DFT results

ZrMoSe4 [Cm], sheet, 1 layer / r2SCAN / conduction band minimum below the vacuum level: 5.63 eV
InGaAlTe4 [I-4] / PBEsol / formation energy per atom: -0.26 eV/atom
LaPdAg2In4 [R-3m] / PBEsol / volume per atom: 21.7 Å3/atom
rhombohedral strontium uranate (SrUO<sub>4</sub>) [R-3m], (11-20) surface plane, thickness t = 5.8 Å / HSE06 / calculated lowest direct band-gap energy E<sub>dir</sub>: 3.350 eV
rhombohedral Al<sub>3</sub>Ga<sub>3</sub>Y<sub>2</sub> [R-3m], neutral yttrium-on-gallium antisite, 32-atom cell, chemical potentials of the pure elements / SG4 (remark: doubtful: it includes the strain energy of another functional's geometry) / formation energy E<sub>f</sub>: 0.25 eV
trigonal Al<sub>5</sub>GaP<sub>2</sub>As<sub>4</sub> [P3m1], neutral aluminum monovacancy (site 4 of 5), 48-atom cell, chemical potentials of the pure elements / PBEsol / formation energy E<sub>f</sub>: 4.47 eV
orthorhombic Pt<sub>2</sub>Mo (100) [Immm], thickness t = 8.2 Å / PBEsol / electronic density of states near the Fermi level (within about 0.2 eV): 0.777 states/eV per atom
tetragonal HgCdTe<sub>2</sub> (110) [I-42d], thickness t = 13.8 Å / HSE06 / conduction band minimum below the vacuum level: 4.13 eV
trigonal Zr<sub>2</sub>HfS<sub>6</sub> [P-31m], nanosheet, 2 monolayers / PET-MAD-S 1.6+D3(BJ) (machine-learned potential) / cleaving energy: 0.36 J/m²
tetragonal BiPt<sub>2</sub>Y<sub>2</sub> [P4/mbm], neutral yttrium-on-platinum antisite, 30 atoms/cell / HSE06 (remark: doubtful) / electronic density of states near the Fermi level (within about 0.4 eV): 0.378 states/eV per atom
orthorhombic NiLa<sub>3</sub>Si<sub>3</sub> (010) [Imm2], thickness t = 10.8 Å / HSE06 / electronic density of states near the Fermi level (within about 0.2 eV): 0.761 states/eV per atom
CaTi2O4-type magnesium aluminum oxide / PBEsol / formation energy per atom: -3.01 eV/atom; vs experimental value: MgAl2O4 (spinel, Fd-3m): formation enthalpy = -2299.9 kJ/mol